DFT results

Formula; Symmetry; Case; Functional; Calculated Eg^dir [eV]; expt.
GeSiN2O; P21; (001) surface, 14.4 Å film; HSE06@PBE; 4.489; -
Zn2SSe(010) slab; No. 26; 6.8 Å thick film; HSE06@PBE; 2.806; -
Cd3Se2Te; P3m1; (11-20) surface, 9.0 Å film; DFT (LDA); 1.206; -
TiNbO4(100) slab; No. 113; 9.5 Å thick film; DFT-r2SCAN; 0.395; -
InGaAlAs3; P3m1; (11-20) surface, 8.3 Å film; DFT-HSE06; 1.878; -
InGaS2; No. 164; nanosheet, 1L; HSE06@PBE; 2.948; -
GaSe (gallium monoselenide); No. 187; -; HSE06@PBE; 1.525; smallest direct gap = 2.03 eV (ε, single crystal, 300 K, from excitonic lineshape fit to absorption edge, E perpendicular to c, optical absorption)
LaYV2O8(100) slab; No. 119; 10.9 Å thick film; DFT-PBEsol; 3.042; -